Calculated properties

Mg2Cd4S3Se3 (space group P3m1), at 4 GPa by r2SCAN => mean atomic volume 25 Å³/atom
V2MnSi (space group No. 225) by PBEsol (remark: doubtful) => magnetic moment 0.0 μB/atom
Mg3ZnF8 (space group No. 44) by PBE => ΔE relative to the Cmmm configuration -0.107 meV/atom
YLuAl4C4 (space group No. 83) by r2SCAN => mean atomic volume 15 Å³/atom
Ti4Ta3VC8 (space group No. 12) by PET-OMAD-S (machine-learned potential) => lowest optical phonon frequency at Γ (imaginary shown as negative) 136.0 1/cm
W2CrN3 (space group No. 187) by r2SCAN (remark: not the ground state) => near-Fermi-level density of states (DOS, window half-width ≈ 0.2 eV) 0.524 states/eV per atom, degree of spin polarisation around E_F 56.29 %, largest single-site spin moment (m_max) 2.446 μB
NiPb2 (space group Pnnm) by PET-OMat-S (machine-learned potential) => modulus of rigidity (Hill average) 18.20 GPa, VRH Young's modulus 48.62 GPa, ν_VRH 0.336, polycrystalline longitudinal sound velocity 2.605 km s⁻¹, speed of sound (shear waves, polycrystal) 1.295 km s⁻¹, θ_D from elastic constants 149.7 K
SnVSe4 (space group No. 7) by PBEsol => mean distance between the tin site and the 7 closest atoms 3.022 Å
rock-salt InSe (space group Fm-3m) by r2SCAN+D3(BJ)-ATM => mean atomic volume 25 Å³/atom
YGaN2 (space group No. 156) by LDA (remark: doubtful: it includes the strain energy of another functional's geometry) => formation energy per atom -1.1 eV per atom
Sn3Se4S2, 2D form, in-plane uniaxial ε = +2%, ⊥ shortest lattice translation, other dimensions kept constant by r2SCAN => mean nearest-neighbor separation 2.642 Å, vertical height h between the lowest and highest atoms 3.154 Å, minimum first-shell coordination distance d_min of S 2.597 Å, d_max from S to its first coordination shell 2.602 Å
PtPdS4, sheet by PBEsol (remark: doubtful) => hole effective mass (harmonic mean over directions) 0.905 m0
InGa7Te8 (space group No. 156) by PBE+D3(BJ) => formation energy per atom -0.3 eV per atom
TaW6 (space group No. 69) by PBE => d_max from Ta to its first coordination shell 2.817 Å
TaNbP2 (space group No. 1) by WC => computed VBM–CBM gap 0.0 eV
HfZr2Nb2N5 (space group R3m), at 16 GPa by r2SCAN+SOC => near-Fermi-level density of states (DOS, window half-width ≈ 0.2 eV) 0.321 states/eV per atom
Cs2InBiBrCl5 (space group No. 107), -1.5% strain applied along the [001] axis by PBE => mean atomic volume 39 Å³/atom
GeTiO4 (space group No. 65) by r2SCAN => CBM effective mass 0.64 m0
BrF3 (space group Cmc21), +3% uniaxial strain along [001] by LDA => CBM effective mass 1.51 m0
La2LuFeO6 (space group P4/mmm), at 5 GPa by r2SCAN => electronic density of states at the Fermi level N(E_F) 0.055 states/eV per atom, degree of spin polarisation around E_F 85.73 %, largest single-site spin moment (m_max) 2.462 μB
CuPt (space group No. 187) by r2SCAN => mean atomic volume 14 Å³/atom
ZrHfO4 (space group No. 164) by PBE+D3(BJ) => computed VBM–CBM gap 4.2 eV
Bi2SeTe2, sheet by PBEsol => mean nearest-neighbor separation 3.037 Å, vertical height h between the lowest and highest atoms 7.202 Å, lattice parameter a 4.264 Å, mean distance between the bismuth site and the 6 closest atoms 3.050 Å
Sn2GeSTe2 (space group No. 156) by PBEsol => lattice parameter a 4.221 Å, cell parameter along the c axis 10.46 Å, volumetric mass density 6.149 g/cm^3, mean nearest-neighbor separation 2.893 Å